DFT results

Calculations on an Os dopant on a Zr site (Os_Zr) in m-zirconia (net magnetization 2 μB (q = 0), 1 μB (q = -1)) with HISS (remark: such values missed their lab check) yield a vertical optical emission energy, conduction band to defect, charge 0 before capture of 1.11 eV and a Franck-Condon photoionization energy for electron release from charge -1 of 2.98 eV.
With HISS, we obtain for a W dopant on a Hf site (W_Hf) in ordered Hf₀.₅Zr₀.₅O₂ [No. 7] (net magnetization 0 μB (q = +2), 1 μB (q = +1)) (remark: such values missed their lab check) a vertical optical emission energy, conduction band to defect, charge +2 before capture of 2.02 eV and a Franck-Condon photoionization energy for electron release from charge +1 of 4.14 eV.
Calculations on an As dopant on an O site (As_O) in alpha-quartz silica (net magnetization 0 μB (q = +1), 1 μB (q = 0)) with DFT-HSE06 (remark: the spin is unsure; a lower state was found; such energies were too low in their lab check) yield a vertical optical emission energy, conduction band to defect, charge +1 before capture of 4.09 eV, a Franck-Condon photoionization energy for electron release from charge 0 of 6.22 eV, a photon energy of vertical emission on hole capture at charge 0, if radiative of 1.60 eV and a vertical absorption energy for exciting a valence band electron to the defect at charge +1 of 3.74 eV.
Calculations on a substitutional Mo atom (Mo_C) in diamond (carbon) (net magnetization 1 μB (q = +1), 2 μB (q = 0)) with HISS (remark: such values missed their lab check) yield a vertical optical emission energy, conduction band to defect, charge +1 before capture of 4.86 eV, a Franck-Condon photoionization energy for electron release from charge 0 of 5.03 eV, a photon energy of vertical emission on hole capture at charge 0, if radiative of 0.98 eV and a vertical absorption energy for exciting a valence band electron to the defect at charge +1 of 1.16 eV.
With HISS, we obtain for Ti on Hf's site in monoclinic HfO2 [P21/c] (net spin 0 μB at charge 0 and 1 μB at charge -1) (remark: the host also self-traps holes; such values missed their lab check) a photon energy of vertical emission on hole capture at charge -1, if radiative of 2.80 eV and a vertical absorption energy for exciting a valence band electron to the defect at charge 0 of 5.06 eV.
Calculations on a single vacancy (Vac_Ge) in alpha-germanium (total spin moment of 1 μB in the -1 charge state and 2 μB in the -2 charge state, with a metastable structure in the -1 charge state) with DD-r²SCAN (remark: the spin is unsure; depends on the cell's size; such values missed their lab check) yield a vertical optical emission energy, conduction band to defect, charge -1 before capture of 0.33 eV, a Franck-Condon photoionization energy for electron release from charge -2 of 0.39 eV, a photon energy of vertical emission on hole capture at charge -2, if radiative of 0.31 eV and a vertical absorption energy for exciting a valence band electron to the defect at charge -1 of 0.38 eV.
With HISS, we obtain for a H interstitial defect next to a Fe interstitial defect (Hᵢ–Feᵢ) in silicon-I (total spin moment of 2 μB in the +1 charge state and 3 μB in the 0 charge state, with a metastable structure in the +1 charge state) (remark: such values missed their lab check) a vertical optical emission energy, conduction band to defect, charge +1 before capture of 0.92 eV, a Franck-Condon photoionization energy for electron release from charge 0 of 1.16 eV, a photon energy of vertical emission on hole capture at charge 0, if radiative of 0.27 eV and a vertical absorption energy for exciting a valence band electron to the defect at charge +1 of 0.50 eV.
Calculations on interstitial Rh in 4H-SiC [P63mc] (net spin 0 μB at charge +3 and 1 μB at charge +2) with DFT-r2SCAN (remark: such energies were too low in their lab check) yield a vertical optical emission energy, conduction band to defect, charge +3 before capture of 1.94 eV and a vertical absorption energy for exciting a valence band electron to the defect at charge +3 of 0.67 eV.
Calculations on Sr on Ga's site in wurtzite GaN [P63mc] (net spin 2 μB at charge +1 and 1 μB at charge 0) with DFT-HSE06 (remark: such energies were too low in their lab check) yield a vertical optical emission energy, conduction band to defect, charge +1 before capture of 2.37 eV and a vertical absorption energy for exciting a valence band electron to the defect at charge +1 of 0.84 eV.
Calculations on a vanadium dopant on an In site in bixbyite indium oxide [No. 206] (In site in a shell of 6 O, mean radius 2.19 Å, charge states +2 and +1 with net moments of 0 μB and 1 μB respectively) with DD-r²SCAN (remark: the host also self-traps holes; such values missed their lab check) yield a photon energy of vertical emission on hole capture at charge +1, if radiative of 0.75 eV and a vertical absorption energy for exciting a valence band electron to the defect at charge +2 of 3.03 eV.
Calculations on an O vacancy defect next to a Sn dopant on a Ga site (Vac_O–Sn_Ga) in InGaZnO₄ (IGZO) [No. 10] (ordered cations, at the O site with nearest neighbours 2 Ga + 2 Zn (d_avg = 1.99 Å), spin moment 1 μB in the +2 charge state and 0 μB in the +1 charge state) with HISS (remark: one charge is never the lowest (negative U); the pair isn't bound at some charges; such values missed their lab check) yield a vertical optical emission energy, conduction band to defect, charge +2 before capture of 1.20 eV, a Franck-Condon photoionization energy for electron release from charge +1 of 3.57 eV, a photon energy of vertical emission on hole capture at charge +1, if radiative of 0.47 eV and a vertical absorption energy for exciting a valence band electron to the defect at charge +2 of 2.84 eV.
With DFT-r2SCAN, we obtain for Tc on Ga's site in cubic GaP (net spin 1 μB at charge +1 and 0 μB at charge 0) (remark: such energies were too low in their lab check) a vertical optical emission energy, conduction band to defect, charge +1 before capture of 1.69 eV and a vertical absorption energy for exciting a valence band electron to the defect at charge +1 of 0.15 eV.
With DD-r²SCAN, we obtain for interstitial H next to interstitial O in beta-Si3N4 [P63/m] (net spin 0 μB at charge +1 and 1 μB at charge 0) (remark: one charge is never the lowest (negative U); such values missed their lab check) a vertical optical emission energy, conduction band to defect, charge +1 before capture of 1.12 eV and a vertical absorption energy for exciting a valence band electron to the defect at charge +1 of 5.83 eV.
With DFT-r2SCAN, we obtain for a P dopant on an O site (P_O) in α-alumina (net magnetization 0 μB (q = +1), 1 μB (q = 0)) (remark: a lower electronic state was found; such energies were too low in their lab check) a vertical optical emission energy, conduction band to defect, charge +1 before capture of 1.29 eV, a Franck-Condon photoionization energy for electron release from charge 0 of 6.11 eV, a photon energy of vertical emission on hole capture at charge 0, if radiative of 1.04 eV and a vertical absorption energy for exciting a valence band electron to the defect at charge +1 of 5.86 eV.
Calculations on a P dopant on an O site (P_O) in MgO (magnesium oxide) [No. 225] (net magnetization 2 μB (q = +1), 1 μB (q = 0)) with DD-r²SCAN (remark: such values missed their lab check) yield a vertical optical emission energy, conduction band to defect, charge +1 before capture of 4.29 eV, a Franck-Condon photoionization energy for electron release from charge 0 of 6.56 eV, a photon energy of vertical emission on hole capture at charge 0, if radiative of 2.07 eV and a vertical absorption energy for exciting a valence band electron to the defect at charge +1 of 4.34 eV.
Calculations on a Zn dopant on an Al site (Zn_Al) in wurtzite aluminum nitride (net magnetization 2 μB (q = +1), 1 μB (q = 0)) with DFT-HSE06 (remark: such energies were too low in their lab check) yield a vertical optical emission energy, conduction band to defect, charge +1 before capture of 4.88 eV and a vertical absorption energy for exciting a valence band electron to the defect at charge +1 of 0.71 eV.